Calculations on carbon incorporated on the oxygen site in non-crystalline O-Y (40 at.% Y, balance O) with HSE06 (remark: this method missed its lab check; a learned potential made the glass) yield a σ[ε_vert(-2→-1) − E_VBM] over sites of 0.22 eV.